At the r2SCAN+rVV10 level, Na3SCl (R3c) shows an enthalpy of formation of -1.5 eV per atom.

At the r2SCAN+rVV10 level, SbAsO4 (P21/m) shows an enthalpy of formation of -1.4 eV per atom.

At the r2SCAN+rVV10 level, MgS2 (Pnnm) shows a net magnetic moment μ of 0.0 μB per atom.

At the linear response in PBEsol level, Lu2Au3Hg (P4mm) shows an electron-phonon coupling constant λ of 0.22.

According to PBEsol, Pd3Al (Cmcm) has a volume of 15 Å3/atom.

At the r2SCAN level, AcSI (P4/nmm) shows an electron effective mass of 0.45 m_e.

According to r2SCAN, LiCaN (P4/nmm) has a density ρ of 2.84 g cm⁻³ and an energy of cohesion of 3.52 eV per atom.

According to HSE06, Hg3W7As2S12 (P1) has a calculated energy band gap of 1.8 eV.

According to r2SCAN, Ga2Al4Si5P5 (R3m) has a net magnetic moment μ of 0.0 μB per atom.

Measurements on BiAsO4 (phase not stated) find a formation enthalpy of -795.21 kJ/mol (298.15 K). According to vdW-DF-cx, bismuth(III) arsenate (Cmcm) has an enthalpy of formation of -1.4 eV per atom.

According to PBEsol, harmonic, NaAuF4 (P4/mbm) (element: Na) has a minimum PBEsol ω_opt at Γ (< 0 if imaginary) of 41 cm-1, a highest Γ-point phonon frequency without LO-TO splitting (PBEsol) of 586 cm-1, a PBEsol-calculated frequency of the lowest-lying cell-doubling phonon (negative for an unstable mode) of 22 cm-1, a PBEsol minimum phonon frequency ω_min (negative if imaginary, otherwise set to 0) of 0 cm-1, a highest phonon frequency calculated with PBEsol of 621 cm-1 and an average phonon frequency (PBEsol) of 244 cm-1.

At the r2SCAN level, CaAlSnN3 (R3m) shows a maximum eigenvalue of the hole effective-mass tensor of 10.67 m_e, a vertical energy spacing from the valence band edge to the next band below of 0.41 eV, a minimum direct CB1–CB2 splitting near the CBM of 1.90 eV, a smallest energy separation to the next band among states near the valence band maximum of 0.00 eV, a magnitude of the exchange splitting of the conduction band edge of 0.00 eV and a magnitude of the exchange splitting of the valence band edge of 0.00 eV.